Simulation summary

r2SCAN+rVV10 gives Cs2YNpSe4 (P2/m) an electric field gradient V$_{zz}$ at Y of 1.62 ×10²¹ V/m² and a η$_{Q}$(Y) of 0.01.